First-principles data

Compound & Symmetry & Case & Theory & Result \\
\hline
Sr₂Ca₂Sb₂S & I4/mmm & [001]–[110] shear strain: +2.25% & PET-OMAD-S (machine-learned potential) & strain energy E_s 1.016 meV/atom; shear stress 0.436 GPa \\
NbCo₂ & P6₃/mmc & biaxially strained by +1.6% in the (0001) plane & PET-OMat-S (machine-learned potential) & strain energy E_s 7.676 meV/atom; average in-plane stress (tensile positive) 5.810 GPa \\
Cu₂CdSnTe₄ & I4̄2m & biaxially strained by +1.2% in the (110) plane & DFT-PBEsol & strain energy E_s 2.127 meV/atom; average in-plane stress (tensile positive) 1.020 GPa \\
LaNiSn2 & Cmcm & +1.6% biaxial strain in the (001) plane, other dimensions held & PET-OMat-S (machine-learned potential) & strain energy E_s 6.073 meV/atom; average in-plane stress (tensile positive) 2.466 GPa \\
CuInTe₂ & Pmn2₁ & biaxially strained by -3% in the (001) plane & DFT-r2SCAN & strain energy E_s 10.57 meV/atom; average in-plane stress (tensile positive) -1.913 GPa \\
CuAl2O4 & Fd-3m & +0.5% uniaxial strain along [001] & CHGNet 0.3.0 (machine-learned potential) & strain energy E_s 0.066 meV/atom; σ_uniaxial (tensile > 0) 0.402 GPa \\
cubic perovskite SrNbO3 & Pm-3m & -0.8% biaxial strain in the (111) plane & CHGNet 0.3.0 (machine-learned potential) & strain energy E_s 0.895 meV/atom; average in-plane stress (tensile positive) -1.405 GPa \\
LaHgSbS & R3̄m & ε_biax = -3.6% in the (0001) plane, all other strains zero & DFT-r2SCAN & strain energy E_s 35.69 meV/atom; average in-plane stress (tensile positive) -5.815 GPa \\
ordered Sn₀.₂Ge₀.₈Se & C2/m & uniaxially strained by +1% along [100] & DFT-PBEsol & strain energy E_s 0.492 meV/atom; σ_uniaxial (tensile > 0) 0.742 GPa \\
La₂AgAuO₄ & P1̄ & uniaxially strained by +2% along [010] & DFT-r2SCAN & strain energy E_s 1.703 meV/atom; σ_uniaxial (tensile > 0) 1.599 GPa \\
HfFe₅ & F4̄3m & biaxially strained by -1% in the (001) plane & PET-OMat-S (machine-learned potential) & strain energy E_s 1.993 meV/atom; average in-plane stress (tensile positive) -2.498 GPa \\
Ag₈Ni & I4/mmm & biaxially strained by +1.5% in the (001) plane & EAM (force field) & strain energy E_s 1.904 meV/atom; average in-plane stress (tensile positive) 1.170 GPa \\
Ba₃BiAs₄ & Immm & uniaxially strained by +1.5% along [001] & DFT-HSE06 & strain energy E_s 1.072 meV/atom; σ_uniaxial (tensile > 0) 0.716 GPa \\
IrRhSi₂ & P2₁/m & biaxially strained by -0.5% in the (010) plane & SevenNet-l3i5 (machine-learned potential) & strain energy E_s 0.404 meV/atom; average in-plane stress (tensile positive) -0.892 GPa \\
TlNO₂ & P3₁21 & biaxially strained by +2.4% in the (0001) plane & SG4 & strain energy E_s 1.377 meV/atom; average in-plane stress (tensile positive) 0.828 GPa \\
As₂Se₃ & C2/m & uniaxially strained by +1% along [010] & PET-OMAD-S+D3(BJ) (machine-learned potential) & strain energy E_s 0.340 meV/atom; σ_uniaxial (tensile > 0) 0.539 GPa \\
Sn₂Cu₅S₇ & C2 & biaxially strained by +1.2% in the (100) plane & CHGNet 0.3.0 (machine-learned potential) & strain energy E_s 0.609 meV/atom; average in-plane stress (tensile positive) 0.407 GPa \\
ordered MoS₀.₅Se₁.₅ & P3m1 & biaxially strained by -3% in the (0001) plane & r2SCAN+D3(BJ) & strain energy E_s 29.15 meV/atom; average in-plane stress (tensile positive) -8.078 GPa \\
ZrCrSi4C6 & Pmm2 & -3% uniaxial strain along [001] & PET-OMat-S (machine-learned potential) & strain energy E_s 6.873 meV/atom; σ_uniaxial (tensile > 0) -6.240 GPa \\
Zr2Co2Sn & P4/mbm & +1.5% uniaxial strain along [001] & MACE-MPA-0 (machine-learned potential) & strain energy E_s 1.009 meV/atom; σ_uniaxial (tensile > 0) 1.216 GPa \\
TiSi₂O₆ & C2 & [001]–[010] shear strain: +5.4% & DFT (LDA) & strain energy E_s 1.697 meV/atom; shear stress 0.836 GPa \\
In2NSb & R3m & +1.5% shear strain between [0001] and [11-20] & PET-OMat-S (machine-learned potential) & strain energy E_s 0.214 meV/atom; shear stress 0.137 GPa \\
Li₂MnSnSe₄ & I4̄ & ε_biax = +3% in the (110) plane, all other strains zero & PET-OMat-S (machine-learned potential) & strain energy E_s 9.819 meV/atom; average in-plane stress (tensile positive) 1.876 GPa \\
Ag₃HfF₇ & Cm & uniaxially strained by +1.2% along [100] & DFT-r2SCAN & strain energy E_s 0.211 meV/atom; σ_uniaxial (tensile > 0) 0.436 GPa \\